| crystal | space group | case | functional | VBM depth below vacuum [eV] | experimental value |
|---|---|---|---|---|---|
| wurtzite aluminum nitride | P63mc | (10-10) facet, t_film = 8.1 Å | PBE+D3 | 5.63 | AlN (P63mc): ionisation energy = 9.5 eV (air-exposed epitaxial film, unchanged after sputter and anneal, synchrotron ARUPS) |